crystal  system  functional  frozen-ion piezoelectric constant e33 [C/m2]  ionic contribution to the piezoelectric coefficient e33 [C/m2]  frozen-ion elastic constant C33 [GPa]
wurtzite Al0.75Sc0.25N with hafnium substituted on 6.25% of cation sites and a compensating cation-vacancy concentration of 2.08% of cation sites  σ = 0, monodomain, single SQS configuration, Al32Sc12Hf3N48  r²SCAN+rVV10  -0.42  3.13  378
wurtzite Al0.67Sc0.33N alloyed with La at 16.7% of the cation sites  (0001) film, -2% epitaxial strain, one Al24Sc16La8N48 SQS supercell, single-domain state  r²SCAN+rVV10  -0.70  2.34  344
wurtzite-structure ZnO containing 16.7 at.% sodium and 16.7 at.% gallium relative to total cations  σ = 0, monodomain, single SQS configuration, Zn32Na8Ga8O48  r²SCAN+rVV10  -0.51  1.72  290
polar Pca2₁ phase of Hf0.5Zr0.5O2 with 12.5 cat.% Lu and 12.5 cat.% Ta  stress-free, one Hf12Zr12Lu4Ta4O64 SQS, monodomain, 1 = long axis, 3 = polarization direction with fluorite as the nonpolar reference  r²SCAN+rVV10  0.64  -2.17  437